Calculated properties

When diffusion of copper in bulk ruthenium is calculated with PBEsol (remark: the same calculation in r2SCAN missed its lab check), the energy of substitutional Cu above the most favourable Cu configuration there is 0.00 eV and the energy of substitutional Cu paired with an Ru-site vacancy, relative to the lowest-energy Cu state there is 2.83 eV.

We ran r2SCAN on InAlP$_2$ in space group P-4m2 doped to 6.8×10²⁰ cm⁻³ with S on the P sublattice (3.12% of sites) (ordered alloy, periodic array of neutral dopants, at the undoped r2SCAN lattice, no spin-orbit coupling) (remark: not checked against measurements; the sampled k-points may miss some valleys) and found that its Fermi level position with respect to the conduction band edge (E$_F$ − E$_c$) is 0.249 eV.

We ran HSE06 on a missing oxygen atom with 2 added hydrogen atoms near the interface of o-Hf$_{0.5}$Zr$_{0.5}$O$_2$(100) on a-SiO$_2$ (5.7 Å into the amorphous SiO2 from interface 1) (remark: one site in one model; the passivant doesn't stay bonded at the defect; this method missed its lab check) and found that its a$_{iso}$ (29Si, atom with the most spin, q = +3) is -1213.4 MHz.

When an F atom (bonded to 2 Zn of the surface) of reacted ClF3 (split into ClF2 (on O and Zn) and F (on Zn)) on bare w-ZnO(10$\bar{1}$0) (coverage 0.75 per nm²) is calculated with r²SCAN+rVV10 (remark: other products may be lower), the minimum adsorbate–substrate bond length d(F–Zn) is 1.95 Å, the longest F–Zn(surf) bond length is 2.02 Å and the height z (z = 0 at the top heavy atom of the adsorbate-free surface) is 1.4 Å.

When a freestanding (01$\bar{1}$2)-oriented α-Al$_2$O$_3$ (corundum structure, R$\bar{3}$c) film 8 cation layers thick (indexed on a 4.8 × 4.8 × 13.0 Å cell, 2×2 cell, bare, doped with 2 Mg for Al and 1 O vacancy per 97 Å² cell, dopants in the second cation layer) is calculated with r²SCAN+rVV10 (remark: not checked against measurements; includes a move of the O vacancy to the surface), the average change in bond vectors upon doping, cation layer 1 counted from the surface near the dopants is 0.26 Å, the average change in bond vectors upon doping, cation layer 2 counted from the surface near the dopants is 0.18 Å, the average change in bond vectors upon doping, cation layer 3 counted from the surface near the dopants is 0.05 Å, the average change in bond vectors upon doping, cation layer 4 counted from the surface near the dopants is 0.03 Å, the average change in bond vectors upon doping, cation layer 5 counted from the surface near the dopants is 0.01 Å and the average change in bond vectors upon doping, cation layer 6 counted from the surface near the dopants is 0.00 Å.

When the tin-aluminum pair (Sn$_{\mathrm{C}}$–Al$_{\mathrm{C}}$) in diamond (carbon) (in its lowest form at each charge) is calculated with DD-r²SCAN, the E(+/0) - E$_{VBM}$ is 3.35 eV, the pressure coefficient of the energy separation from the VBM up to the (+1/0) level is 10 meV/GPa and the pressure coefficient of the (+1/0) transition level relative to the conduction band, as depth below the CBM is -5 meV/GPa.

When a C atom (in C6H16N2Zr; bonded to 2 H, N and C; one of 2 alike) of the adsorbed product of the step O-H* + O-Zr(NEtMe)3* → (O)2Zr(NEtMe)2* + HNEtMe (earlier: Zr(NEtMe)4 binds at O-H and loses NEtMe as HNEtMe) on amorphous InGaZnO$_4$ with 6.9 OH groups/nm² (coverage 0.86 per nm²) is calculated with r²SCAN on r²SCAN+rVV10 geometries (remark: one small patch, and a learned potential made the glass; the surface is metastable, as it has a lower form; the product may have lower forms), the Q$_{Bader}$ of C (ground state) is 0.53 e, the net Bader charge of the core-ionized carbon atom, core-hole charge included is -0.69 e, the Bader electrons gained by the adsorbate upon core-hole creation (overestimates the charge transfer) is 0.14 and the CLS_max − CLS_min for C 1s over like atoms (initial state) is 0.07 eV.

When gaseous WCl5(OSiMe3) (name: pentachloro(trimethylsiloxo)tungsten) is calculated with G0W0@ωB97X-D3(BJ)//ωB97X-D3(BJ) (remark: not checked against measurements), the binding energy of occupied level 7 counted down from the HOMO, degenerate levels counted once is 13.9 eV, the binding energy of occupied level 8 counted down from the HOMO, degenerate levels counted once is 14.3 eV, the binding energy of occupied level 9 counted down from the HOMO, degenerate levels counted once is 14.5 eV, the binding energy of occupied level 10 counted down from the HOMO, degenerate levels counted once is 14.6 eV, the binding energy of occupied level 11 counted down from the HOMO, degenerate levels counted once is 14.8 eV and the binding energy of occupied level 12 counted down from the HOMO, degenerate levels counted once is 14.9 eV.

We ran RPBE//r²SCAN+rVV10 on the reaction H(g) + Cl* → HCl(g) (abstraction by a radical) at a surface Si atom on otherwise H-covered 4H-SiC(0001) (a neighbouring Si bears H, 0.98 nm² cell) (remark: r2SCAN+rVV10 missed its lab check on barriers) and found that its E$_a$ from the adsorbed state is 0.38 eV, its saddle-point energy relative to the separated reactants is 0.41 eV and its activation energy of the reverse reaction starting from the adsorbed products is 0.58 eV.

When the 13 O atoms (those within 4 Å of the defect) at interstitial H (charge -1; as H on metal; nearest metals Zn at 1.6 Å, Ga at 1.8 Å, Ga at 2.4 Å, Ga at 2.8 Å and Ga at 2.9 Å) in amorphous multicomponent oxide with In, Ga and Zn cations in a mole ratio of 1:4:1 is calculated with r2SCAN (remark: not checked against measurements; a learned potential made the glass; usually not the lowest form at this charge; includes a lasting rearrangement of the glass; without the cell's charged background, about 0.2 eV higher per unit of positive charge), the average initial-state O 1s core-level binding energy shift relative to the same atoms in the defect-free structure is -0.13 eV.

We ran PBEsol with a finer k-mesh on r²SCAN+rVV10 geometries on tetragonal (P4mm) PbTiO$_3$(001) sandwiched between short-circuited Cr(001) electrodes (16 cation planes thick, ending in TiO2 below and PbO above, bcc Cr strained to fit the film, abrupt single-domain model, at the top electrode) (remark: the same calculation in r2SCAN+rVV10 missed its lab check; carriers spilled into the film in r2SCAN+rVV10, so barriers and fields reflect a pinned band edge, not the interface; sensitive to the k-mesh; includes any change in the interface's bonding) and found that its Δφ$_{Bn}$ on switching P from pointing toward the electrode to pointing away from it is 0.01 eV.

When SiHI$_2$/(CH$_3$)$_3$CN-covered tetragonal MoSi$_2$(112) (Si-terminated, 2.4 (CH$_3$)$_3$CN/nm²) (1.65 nm² cell) is calculated with r²SCAN+rVV10//rev-vdW-DF2 (remark: the same calculation in rev-vdW-DF2 missed its lab check on clean surfaces), the formation energy w.r.t. HI(g) + SiH$_4$(g) + H$_2$(g) is -2.38 eV.

We ran PBEsol on HSE06 geometries on a substitutional nickel impurity at the silicon site in sinoite (disilicon dinitride oxide) (charge -1, spin 3/2, about C1 symmetry, nucleus: Si with 1 O at 1.59 Å and 3 N at 1.73 to 1.74 Å, 3.15 Å from the atom with the most spin) (remark: the isotropic part lacks core polarization) and found that its ²⁹Si isotropic hyperfine coupling constant is -6.32 MHz and its anisotropic part b of the silicon-29 hyperfine interaction (where A∥ = a + 2b) is -1.03 MHz.

When Al(CH$_3$)$_2$Cl adsorbed on an Al$_3$Sc(111) surface terminated by aluminum and scandium and already carrying 3.0 cyclopentadienyl ligands per square nanometer (2.03 nm² cell) is calculated with optB88-vdW//rev-vdW-DF2 (remark: the same calculation in rev-vdW-DF2 missed its lab check on clean surfaces; the surface itself rearranges; may include a further rebuilding of the surface), the surface binding energy of the adsorbate, E$_b$ (negative if bound) is -1.07 eV.

When copper cluster (n = 4) on a bare monoclinic-phase WO$_3$(001) substrate (unreacted with the surface) is calculated with HSE06+D3(BJ)//r²SCAN+rVV10 (remark: the same calculation in r2SCAN+rVV10 missed its lab check; the program warned about an electronic state; the flat form isn't level), the energy difference between heaped or upright and flat-lying structures (former minus latter) is -0.20 eV.

When the reaction O-H* + O-SiH2Cl* → (O)2SiH2* + HCl (later ligand exchange; following O-H* + SiH2Cl2 → O-SiH2Cl* + HCl; the grafted Si is bonded to one O of the surface) on hydroxylated alpha-Al$_2$O$_3$ (0001) surface with 15.3 bridging OH groups per square nanometre (1.37 nm² cell) is calculated with HSE06-D3(BJ)//r²SCAN+rVV10 (remark: not checked against measurements), the reaction energy including product desorption, at the best site found is 0.76 eV.

When InSb (F-43m) with C on 3.12% of the In sites (4.5×10²⁰ cm⁻³) (periodic array of neutral dopants, at the undoped r2SCAN+rVV10 lattice, no spin-orbit coupling) is calculated with TASK on r²SCAN geometries (remark: not checked against measurements; its carriers are neither clearly free nor bound; the conduction band edge is ill-defined), the ΔE$_C$ on doping, lowest sublevel of the split edge is -0.686 eV, the Bloch spectral weight of the lowest-lying level of the split CB edge is 50 %, the energy of the second-lowest split conduction-band-edge level in the doped crystal relative to the undoped edge is 0.435 eV and the spectral weight carried by the second-lowest level arising from the conduction-band-edge splitting is 40 %.

We ran r²SCAN-D4/SMD//B3LYP-D4 on Ge(OH)F$_2$-OSiH$_3$ + F⁻(aq) (Ge–O cleavage, SiGe oxide cluster model) (3 further explicit waters, etchant at 1 mol/L, a second alternative to the lowest path found, associative path) (remark: this method missed its lab check) and found that its effective activation Gibbs energy at 25 °C (maximum rise above the lowest preceding minimum, reactants included) is 29.4 kJ mol⁻¹.

When a surface Ni atom (bonded to 5 Si, and to Ta of the adsorbate; 0.2 Å below the adsorbate-free surface's top heavy atom) beside intact adsorbed TaF5 on bare NiSi (010) substrate (Pnma axes, b < a, c) (coverage 0.89 per nm²) is calculated with r²SCAN on r²SCAN+rVV10 geometries (remark: the thin slab distorts; the surface is metastable, as it has a lower form; partly dissociated, with a bond stretched by over 18%; at best metastable, as a reacted form is lower), the Q$_{Bader}$ of Ni (ground state) is -0.73 e and the net Bader charge of the core-ionized nickel atom, core-hole charge included is -0.34 e.

We ran HSE06 on the zinc-fluorine pair (Zn$_{\mathrm{Ga}}$–F$_{\mathrm{O}}$) in β-gallium oxide (in its lowest form at each charge) (remark: not checked against measurements) and found that its minimum principal component of the elastic dipole tensor for q = 0 (positive = expansive) is 2.5 eV, its intermediate eigenvalue of the elastic dipole tensor in charge state 0 (positive for lattice expansion) is 4.0 eV and its largest principal value of the elastic dipole tensor in charge state 0 (positive for lattice expansion) is 4.5 eV.

We ran r2SCAN on an O atom (bonded to 3 Ga; 2.71 Å from the defect) at an O vacancy holding one H (charge +1; as H on metal; the missing O was bonded to 2 In and 2 Ga; nearest metals Ga at 1.9 Å, In at 2.1 Å, In at 2.3 Å, Ga at 2.5 Å and Ga at 3.7 Å) in amorphous oxide of In and Ga in the atomic ratio 1:2 (remark: not checked against measurements; a learned potential made the glass; the structure isn't a minimum in HSE06; without the cell's charged background, about 0.2 eV higher per unit of positive charge; with the core hole its sign may differ) and found that its ΔE$_B$(O 1s, initial state) with respect to the pristine-film O average is 0.36 eV and its change in the atom's initial-state O 1s binding energy on introducing the defect is 0.05 eV.

When the ligand transfer F* + B(CH3)3 → CH3* + BF(CH3)2, which hands CH3 to the added Al atom (originally bonded to 5 F) on AlF$_3$/α-AlF$_3$(01$\bar{1}$2) with one AlF$_3$ unit added (1.92 nm² cell) is calculated with HSE06-D3(BJ)//r²SCAN+rVV10 (remark: not checked against measurements), the initial-state adsorption energy E$_{ads}$ (negative values indicate binding) is -0.62 eV, the final-state energy before desorption, relative to the separated reactants is -0.06 eV and the energy of reaction from isolated reactants to desorbed products, with the surface in its most stable structure found is 0.16 eV.

When the aqueous-phase ligand exchange [Ge(H$_2$O)$_4$]²⁺ + H$_3$SiO$_4$⁻ → [Ge(H$_3$SiO$_4$)(H$_2$O)$_3$]⁺ + H$_2$O (ligand, in any protonation state: silicate) is calculated with ωB97M-V/SMD//B3LYP-D4 with no outer waters (remark: this method missed its lab check; the method's mean absolute error on like measurements is 9.3 log units), the log K for binding at 25 °C is 23.3 and the standard Gibbs free energy change for the reaction at 25 °C is -132.7 kJ mol⁻¹.

When a tantalum interstitial defect in ordered Sc$_{0.125}$Al$_{0.875}$N [Cm, No. 8] (an ordered alloy) is calculated with HSE06, the r$_{min}$(Ta–N), charge state q = 0 is 2.05 Å.